- vanadium nickel phosphide (VNi3P3) in C2/c: r2SCAN+rVV10 calculated E_g 0.00 eV
- indium tungsten oxide (In2WO3) in P2_1/c: HSE06 calculated E_g 0.00 eV
- Ga2TeSe2 in Cc: HSE06 calculated E_g 1.33 eV
- niobium chromium carbide (Nb2Cr4C3) in P4/mmm: r2SCAN calculated E_g 0.00 eV
- barium ruthenium iodide (BaRuI6) in P-1: r2SCAN calculated E_g 0.44 eV
- barium yttrium gold selenide (BaYAuSe3) in Cmcm: an optimally tuned hybrid with spin-orbit coupling calculated E_g 2.27 eV
- Gd2SiO5 in P21/c: HSE06 calculated E_g 6.50 eV; vs lab value: band gap 5.95 eV (monoclinic, single crystal)
- cesium cobalt iron oxide (Cs3CoFe3O8) in P1: HSE06 calculated E_g 2.73 eV
- GeIrO4 in P2/c: r2SCAN calculated E_g 0.15 eV
- RbVF3 in P63/mmc: HSE06 calculated E_g 3.83 eV
- NiSnSb2S6 in Pmn21: r2SCAN+rVV10 calculated E_g 1.01 eV
- tantalum rhodium antimonide (TaRh6Sb) in Cmmm: r2SCAN calculated E_g 0.00 eV
- barium gold gallium selenide (BaAuGaSe3) in C2/m: r2SCAN calculated E_g 2.15 eV
- barium manganese zinc germanide (Ba2Mn3ZnGe4) in P4/nmm: r2SCAN calculated E_g 0.00 eV
- iron oxide (Fe2O3) in C2/m: r2SCAN+U+rVV10 calculated E_g 1.54 eV; vs lab value: Fe2O3 (α, R-3c): band gap 2.2 eV (pure)
- Cs9(CN)2I7 in C2/m: HSE06 calculated E_g 5.06 eV